First-principles data

| Compound | Space group | Functional | Calculated band-gap energy [eV] | measured |
|---|---|---|---|---|
| C13H13ClN2O | P-1 | HSE06 | 2.6 | - |
| silicon(IV) selenide | P2₁/c, No. 14 | HSE06 | 3.1 | SiSe2 (phase not stated): band gap 2.4 eV |